Simulation summary

Crystal & Case & Method & Remark & Result \\
\hline
gaseous VO & name: vanadium monoxide & ωB97M-V without VV10//ωB97X-D3(BJ) & - & dipole moment 3.73 D \\
gaseous AsCl2(NMe2) & - & PBE0-D3(BJ) & - & dipole moment 3.07 D; HOMO energy -7.31 eV; calculated HOMO-LUMO gap 6.01 eV; zero-point energy 223.6 kJ/mol; standard entropy at 298 K 396 J/(mol K); harmonic wavenumber of the strongest infrared band 976 cm-1 \\
gaseous RuF(CO)3 & name: tricarbonylfluororuthenium & ωB97M-V without VV10//ωB97X-D3(BJ) & - & dipole moment 2.55 D \\
gaseous CuC3H5O2, the monomer of Cu4(C3H5O2)4 (C3H5O2 has SMILES CCC(=O)[O-]) & from the crystal with space group P-1, 2 formula units per primitive cell, an ordered model of a disordered crystal & rev-vdW-DF2 & the crystal's bond lengths may be wrong, to judge by measurements & dipole moment 1.25 D \\